DFT results

FeHfC in P-62m, hexagonal | r²SCAN | absorption cross section per particle volume (C_abs/V) for a small sphere immersed in water, 400 to 700 nm: 10 μm²/μm³ | absorption cross section per particle volume (C_abs/V) for a small sphere immersed in water, 700 to 1350 nm: 5.1 μm²/μm³
In3AuSc4 in P4/mmm, tetragonal | r²SCAN | absorption cross section per particle volume (C_abs/V) for a small sphere immersed in water, 400 to 700 nm: 17 μm²/μm³ | absorption cross section per particle volume (C_abs/V) for a small sphere immersed in water, 700 to 1350 nm: 7.0 μm²/μm³
Mn2MoAl in Fm-3m | r²SCAN | absorption cross section per particle volume (C_abs/V) for a small sphere immersed in water, 400 to 700 nm: 9.7 μm²/μm³ | absorption cross section per particle volume (C_abs/V) for a small sphere immersed in water, 700 to 1350 nm: 4.4 μm²/μm³
Zn3Au2 in P-3m1, trigonal | r²SCAN | absorption cross section per particle volume (C_abs/V) for a small sphere immersed in water, 400 to 700 nm: 18 μm²/μm³ | absorption cross section per particle volume (C_abs/V) for a small sphere immersed in water, 700 to 1350 nm: 4.3 μm²/μm³